First-principles data

Within LAK ΔSCF on r2SCAN geometries, a Zn atom (neighbours O at 1.86, 1.94, 2.08 and 2.11 Å; nearest metal In at 3.02 Å; 2.69 Å from the defect) at an O vacancy (charge +2; the missing O was bonded to 1 In, 1 Ga and 1 Zn; nearest metals In at 2.6 Å, Zn at 2.7 Å, Zn at 2.8 Å, Ga at 2.9 Å and In at 3.1 Å) in amorphous InGaZnO4 (cooled at 270 K/ps) (remark: not checked against measurements; a learned potential made the glass; includes a lasting rearrangement of the glass; without the cell's charged background, about 0.2 eV higher per unit of positive charge) is found to have a core-level Zn 2p binding-energy shift (relative to its element's mean in the defect-free film) of 0.68 eV.